Simulation summary

PtAg (P-6m2, No. 187) / r²SCAN / interband ε2 (3 eV): 11 / interband ε2 (5 eV): 5.6